crystal	symmetry	system	method	remark	result	experiment
CdRh₂In	R3̄m	in the unit cell of MnRh₂In	SevenNet-0 (machine-learned potential)	-	highest zone-center phonon frequency of the computed cell 196.1 cm-1	-
Sr₂TiGeO₆	Fm3̄m	-	hybrid DFT (HSE06)	-	mean atomic volume 11.3 Å³ per atom	-
ScTlGeBr₆	P312	-	PET-MAD-S 1.6 (machine-learned potential)	-	C44 6.40 GPa; ν_VRH 0.338; longitudinal sound velocity v_l (polycrystalline) 2.293 km s⁻¹; S-wave velocity of the polycrystalline material 1.134 km s⁻¹; Debye temperature from elastic wave velocities 115.6 K	-
LiAuMoSe₄	I4̄	-	hybrid DFT (HSE06)	-	calculated band gap E_g 0.32 eV	-
MoNi	P4/mmm	-	DFT-PBEsol	without LO-TO splitting	highest optical phonon frequency at Γ 245 cm-1	-
RbK₂InCl₄	P2/m	-	HISS	-	calculated band gap E_g 4.59 eV	-
CdGaSbTe	R3m	(0001) biaxial strain, ε = +2.25%	DFT (r2SCAN)	without LO-TO splitting	highest optical phonon frequency at Γ 191 cm-1	-
ZrFe₅	F4̄3m	P = 5 GPa	OFR2	-	mean atomic volume 12.5 Å³ per atom	-
LiCo₂Ge	I4/mmm	-	DFT-PBEsol	-	density of states within about 0.4 eV of the Fermi energy 0.874 states/eV per atom	-
Nb3Mn2Fe	P4/mmm	-	DFT (LDA)	doubtful: it includes the strain energy of another functional's geometry	E_f -0.11 eV per atom	-
ordered Cd₀.₂Hg₀.₂Zn₀.₆S	R3m	-	SG4	-	electron effective mass m* 0.12 m_e	-
ordered RhAsTe₀.₇₅S₀.₂₅	Cm	in the unit cell of Rh₄As₄Se₃S	DFT (r2SCAN)	-	softest optical mode frequency at q = 0 (negative if unstable) 112.8 cm-1	-
IrRh3	I4/mmm	-	DFT (LDA)	-	E_f -0.02 eV per atom	-
ZnGa₂STe₂Se	P1	-	hybrid DFT (HSE06)	-	calculated band gap E_g 1.76 eV	-
Zr₂Ti₃Ir	R3̄m	-	DFT-PBEsol	-	density of states within about 0.2 eV of the Fermi energy 1.088 states/eV per atom; VRH shear modulus G 57.57 GPa; isotropic Young's modulus in the Voigt–Reuss–Hill (VRH) scheme 152.8 GPa; C11 218.2 GPa; C12 90.45 GPa; C13 114.7 GPa	-
ordered Hf₀.₅Ti₀.₅PtW	Imm2	in the unit cell of HfTiNi₂W₂	DFT-PBEsol	without LO-TO splitting	highest optical phonon frequency at Γ 335 cm-1	-
NaSnBr₃	Cmc2₁	(010) biaxial strain, ε = +1.5%	LC-ωPBE	-	calculated band gap E_g 7.36 eV	-
Li₂CdI₄	Cmmm	-	PET-OMAD-S+D3(BJ) (machine-learned potential)	-	E_f -1.24 eV per atom	-
NiAs-type PtSn	P6₃/mmc	-	DFT (r2SCAN)	-	lattice parameter a 4.137 Å; lattice parameter c 5.478 Å; ρ_calc 12.83 g/cm³; avg. NN distance r_NN 2.746 Å	a = 4.1, c = 5.432 Å (niggliite), density = 13.18 g/cm³ (niggliite, nickeline group)
BaRu2GeP	I4mm	-	DFT (LDA)	-	E_f -0.73 eV per atom	-
AgIn5S8	P-42m	-	PET-MAD-S 1.6 (machine-learned potential)	without LO-TO splitting	highest optical phonon frequency at Γ 347 cm-1	-
BaCaMg	I4mm	+2% biaxial strain in the (110) plane	hybrid DFT (HSE06)	without LO-TO splitting	highest optical phonon frequency at Γ 177 cm-1	-
SrAg₂PbGe	Imm2	-	MS-B86bl	-	density of states within about 0.2 eV of the Fermi energy 0.304 states/eV per atom	-
ordered CdS₀.₂Te₀.₈	I4̄	-	SG4	-	calculated lowest direct bandgap 0.722 eV	-